Compound; Space group; Theory; Remark; Highest-frequency Γ mode without LO–TO splitting [cm^-1]
Ni7Au2; P-62m, hexagonal; DFT-PBEsol; without LO-TO splitting; 289
CdCuAs; I41md, tetragonal; MACE-MPA-0 (machine-learned potential); without LO-TO splitting; 211
InBiS2; C2/c, monoclinic; MACE-MPA-0 (machine-learned potential); without LO-TO splitting; 302
Ga4Al3As7; R3, rhombohedral; PET-MAD-S 1.6 (machine-learned potential); without LO-TO splitting; 353
Hf3GaC; Pm-3m, cubic; DFT (LDA); without LO-TO splitting; 649
CoNiAl2; P4/mmm, tetragonal; EAM (force field); without LO-TO splitting; 292
In2SiSTe2; I4mm, tetragonal; PET-OMat-S (machine-learned potential); without LO-TO splitting; 377
Nb8Ni3Au; C2/m, monoclinic; DFT-PBEsol; without LO-TO splitting; 260